At the GFN1-xTB (tight binding) level, GeSi5C2 (Pmm2) (remark: without LO-TO splitting) shows an ω_max(Γ) of 554 cm^-1.

At the LDA level, Sr3Sc2Li2O5Se2 (I4/mmm) shows a computed smallest valence-to-conduction band gap at the same k-point of 3.079 eV.

According to HSE06, Al4AsSb3 (Pmm2) has a computed bandgap of 1.49 eV.

According to PBEsol, MAX-phase Zr2InN (uniaxially strained by +1.5% along [0001]) (remark: without LO-TO splitting) has an ω_max(Γ) of 527 cm^-1.

At the PET-OMAD-S (machine-learned potential) level, In4AlSb3P2 (Cm) ((001) biaxial strain, ε = +0.5%) (remark: without LO-TO splitting) shows an ω_max(Γ) of 397 cm^-1.

According to PBEsol, HfCuSn (P-6m2) has a bulk modulus K of 125 GPa.

According to MACE-MPA-0 (machine-learned potential), Ta2ZrVN4 (P4mm) (remark: not the ground state) has an arithmetic mean of the Voigt and Reuss shear moduli of 100.2 GPa, a Hill-averaged Young's modulus of 270.7 GPa, an elastic constant C11 of 451.1 GPa, an elastic constant C12 of 292.6 GPa, an elastic constant C13 of 204.7 GPa and an elastic constant C33 of 440.6 GPa.

According to PBEsol, GaAlN2 (R3m) ((10-10) biaxial strain, ε = +2%) has a mean atomic volume of 11.2 Å³ per atom.